- Al(C2H5)2(acac)* on Al–Ir-terminated IrAl(110), acac: acetylacetonate: rev-vdW-DF2 (remark: a bond is so stretched that an adsorbate may be little more than its pieces) d(Al_ads–Ir_surf), shortest 2.55 Å, shortest bond from adsorbate Al to surface Al 2.76 Å, d(C_ads–Ir_surf), shortest 2.18 Å, d(C_ads–Al_surf), shortest 2.39 Å, d(H_ads–Al_surf), shortest 1.96 Å, d(O_ads–Al_surf), shortest 1.85 Å